Simulation summary

4H-silicon carbide in P63mc, no. 186 by HSE06@PBE => calculated electronic band gap 3.17 eV [experiment: band gap 3.26 eV (4H, 300 K)]
ordered MgS0.5Se0.5 in P3m1, no. 156, +1% uniaxial strain along [0001] by PBE => calculated electronic band gap 2.83 eV
GeSb2Se4, two-dimensional structure, -1% uniaxial strain in its plane, at right angles to a shortest lattice vector by PBE (remark: doubtful: the gap is so narrow that the bands may be crossed or inverted) => calculated electronic band gap 0.11 eV
Cd2Ta2O7 in Fd-3m by HSE06@PBE => calculated electronic band gap 3.64 eV [experiment: band gap 3.35 eV]
ordered In0.75Al0.25N in Pmm2, no. 25 by PBEsol => calculated electronic band gap 0.23 eV
purple plague (AuAl2), at 20 GPa by PBEsol => calculated electronic band gap 0.00 eV [experiment: AuAl2 (Fm-3m) at ambient pressure: band gap 0 eV (a metal, no gap)]
bcc molybdenum by LDA => calculated electronic band gap 0.00 eV [experiment: band gap 0 eV (a metal, no gap)]
PdCo3Fe4 in Cmmm, no. 65, on the lattice of Fe4Co3Ni by LDA => calculated electronic band gap 0.00 eV
RhCo in P-6m2, +3% biaxial strain in the (0001) plane, other dimensions held by rev-vdW-DF2 => calculated electronic band gap 0.00 eV
CuPt-ordered Al0.5Ga0.5As in R3m, no. 160 by HSE06 => calculated electronic band gap 1.74 eV
Nb2HfPb3O9 in Cmmm, no. 65, +3% uniaxial strain along [010] by PBE => calculated electronic band gap 0.00 eV
W7Ta in C2/m, no. 12, -0.75% biaxial strain in the (001) plane by PBE => calculated electronic band gap 0.00 eV
Ni3PtSi4 in R3, no. 146, at 6 GPa by PBEsol => calculated electronic band gap 0.00 eV
SnGe2O6 in P1, no. 1, P1 order with 67% unlike pairs by HSE06 => calculated electronic band gap 4.48 eV
WO2 in R3m by rev-vdW-DF2 => calculated electronic band gap 1.00 eV
Sn2HfMg3O9 in P4/mmm, no. 123 by HSE06@PBE => calculated electronic band gap 2.19 eV
lead zirconate (PbZrO3) in I4/m, no. 87 by PBE => calculated electronic band gap 2.44 eV
WSeTe in P-6m2 by HSE06@PBE => calculated electronic band gap 1.13 eV
LaRu3As2 in P6/mmm by LAK => calculated electronic band gap 0.00 eV
Hf4CdSnC2 in P-6m2 by TPSS => calculated electronic band gap 0.00 eV
PbSi5C6 in P3m1, no. 156 by LDA (remark: doubtful: the gap is so narrow that the bands may be crossed or inverted) => calculated electronic band gap 0.12 eV
TiTaN2 in P-6, no. 174 by RPBE => calculated electronic band gap 0.00 eV
Au2O3I in R-3m, at 8 GPa by PBEsol => calculated electronic band gap 0.00 eV
rock-salt potassium iodide by r2SCAN => calculated electronic band gap 4.63 eV [experiment: band gap 6.2 eV (B1 (NaCl-type))]